compound & space group & system & theory & remark & result \\
\hline
AlN & - & Hf–S complex (HfAl–SN), Q = +1, S = 1/2, point group ~Cs & DD-PBE0 on HSE06 geometries & - & net spin on all the Al atoms 0.21 electrons; net spin on all the Hf atoms 0.51 electrons; net spin on all the N atoms 0.20 electrons; net spin on all the S atoms 0.08 electrons \\
gaseous MoF4(hmds) & - & name: (bis(trimethylsilyl)amido)tetrafluoromolybdenum & ωB97M-V//ωB97X-D3(BJ) & not checked against measurements & adiabatic electron affinity 2.82 eV \\
amorphous In-Ga-Zn oxide (In:Ga:Zn = 1:1:2) & - & O atom (bonded to 1 In and 3 Zn at 1.88 to 2.27 Å), defect-free, quenched sample 7 & HSE06 on r2SCAN geometries & such values missed their lab check; a learned potential made the glass & quadrupole coupling C_Q of ¹⁷O 2.57 MHz \\
bixbyite In2O3 & Ia-3 & N on O's site next to Zn on In's site, charge +1, spin 1/2, on the In site with 6 O at a mean 2.19 Å, about C1 symmetry, nucleus: In with 5 O at 2.12 to 2.24 Å and 1 N at 2.29 Å, 2.29 Å from the atom with the most spin & PBEsol on HSE06 geometries & the isotropic part lacks core polarization & isotropic ¹¹⁵In hyperfine coupling a -96.3 MHz; axial ¹¹⁵In hyperfine coupling b (A∥ = a + 2b) 3.43 MHz \\
reaction of HF with YCl2(H2O)–OY(OH)2(H2O) (model compound for Y2O3) that cleaves the Y–O linkage in aqueous solution & - & 3 additional explicit waters, etchant concentration 1 mol/L, via initial coordination of the entering group to the metal & ωB97M-V/C-PCM//B3LYP-D4 & this method missed its lab check; includes the metal's uptake of water; the metal may hold too few waters; forms with a further bridge, which can be much lower, were left out & Gibbs energy of the intermediate relative to the separated reactants (with the bond whole and a new group other than water on the metal, 25 °C) -226.0 kJ/mol; Gibbs energy of the second transition state relative to the separated reactants (Y-O breaks, 25 °C) -165.1 kJ/mol; Gibbs energy of the product complex relative to the separated reactants (25 °C) -178.7 kJ/mol \\
AlN in the flat-layer P6_3/mmc-type hexagonal structure (planarity imposed), with Ca on 16.7% and Ti on 16.7% of cation sites & - & εxx = εyy = +2% referred to the wurtzite phase's (0001) plane, one SQS realization, Al32Ca8Ti8N48 & DFT (r2SCAN) & not checked against measurements & energy relative to the wurtzite film 223.5 meV per formula unit \\
Al3YN4 & Cm & Pd dopant on an Al site (PdAl), chemically ordered alloy, 2a site, 4 N neighbors, mean bond length 1.95 Å & r2SCAN with HSE06 band edges & less sure for a partly filled d or f shell; the host's gap may be too narrow & transition level above valence band (0/-1) 1.93 eV; transition level below conduction band (0/-1) 1.78 eV; transition level above valence band (-1/-2) 2.55 eV; transition level below conduction band (-1/-2) 1.16 eV; transition level above valence band (-2/-3) 3.28 eV; transition level below conduction band (-2/-3) 0.43 eV \\
interstitial-type O defect near the boundary of non-crystalline SiO2 on non-crystalline InGaZnO4 & - & amorphous SiO2 layer, 1.8 Å away from interface 1, bonded to 2 silicon atom(s) when the charge is +2 and 2 when it is -2 & hybrid DFT (HSE06) & one site in one model; the defect moves or rebonds away from this site; its depth differs with its charge & net spin moment (charge state +2) 0.00 μB; length of the O atom's shortest bond, to Si (charge state +2) 1.599 Å; intrinsic atomic orbital (IAO) charge of the O atom (charge state +2) -0.90 e \\
bare Ge(100), with buckled dimers (p(2×2)) & - & band of the C-H stretch of CH2 bonded to C and N (the lower in wavenumber of 2 such; one mode per cell) at the reacting site after the step Hf(NEtMe)4 → Hf(NEtMe)3* + NEtMe*, 1.3 nm² cell & DFT (PBEsol) & not checked against measurements; another conformer than in r2SCAN+rVV10; the product may have lower forms & infrared intensity (per cell, field normal to the surface) 1.4 km/mol \\
zinc blende AlN with Ca on 12.5% of the cation sites and compensating vacancies on 4.17% of the N sites & - & stress-free, one quasi-random Al42Ca6N46 cell & r2SCAN+rVV10 & - & effective coordination number of Al 3.8; mean bond length of Al 1.891 Å; effective coordination number of Ca 3.5; mean bond length of Ca 2.264 Å; effective coordination number of N 3.6; mean bond length of N 1.897 Å \\
C dangling bond (backed by three Si, a C adatom over a second-layer C) near the interface of SiO2 on the polar faces of 4H-SiC (model 2) & - & 0.5 Å into the amorphous SiO2 from interface 1, the Si face, (0001), of 4H-SiC against SiO2, total charge 0, reaction: C• + H2 → C-H + H & RPBE & one path at one site in one model; the same calculation in HSE06 missed its lab check & reaction energy from separated reactants to separated products 0.11 eV \\
reconstructed F-terminated amorphous SiO2 & - & one impact of a neutral 50 eV Ar atom, at the instant of maximum force on the projectile, normal incidence onto a 0 K slab, aimed 0.1 Å from the highest Si, flight line 0.89 Å from F (0.8 Å above the top) and 0.10 Å from Si (0.4 Å below the top) & RPBE on r2SCAN geometries & not checked against measurements; one trajectory, not a mean; a learned potential made the glass & potential energy (relative to the slab at rest and the projectile far away) 16.12 eV \\